Simulation summary

Within r2SCAN+rVV10, the ligand transfer F* + AlCl(CH3)2 → Cl* + AlF(CH3)2, which hands Cl to a top Al atom (originally bonded to 3 O and 3 F) on F-terminated α-Al₂O₃(0001) (15.3 F/nm²) (surface unit cell of 1.37 nm²) is found to have an interatomic Cl-Al distance in the activated complex (bond made by the reaction) of 2.21 angstrom, an interatomic Al-F distance in the activated complex (bond made by the reaction) of 1.99 angstrom, an aluminum-chlorine distance in the transition-state geometry, for the bond that breaks of 2.38 angstrom, a fluorine-aluminum distance in the transition-state geometry, for the bond that breaks of 1.74 angstrom and a lower limit of the imaginary vibrational frequency at the transition state of 61 1/cm.

Within r2SCAN+rVV10, the ligand transfer F* + GeCl4 → Cl* + GeFCl3, which hands Cl to a top Al atom (originally bonded to 6 F) on α-AlF₃(011̄2), six-coordinated site (surface unit cell of 1.92 nm²) (remark: the saddle may be that of another motion) is found to have an interatomic Cl-Al distance in the activated complex (bond made by the reaction) of 2.89 angstrom, an interatomic Ge-F distance in the activated complex (bond made by the reaction) of 3.00 angstrom, a germanium-chlorine distance in the transition-state geometry, for the bond that breaks of 2.18 angstrom, a fluorine-aluminum distance in the transition-state geometry, for the bond that breaks of 2.20 angstrom and a lower limit of the imaginary vibrational frequency at the transition state of 119 1/cm.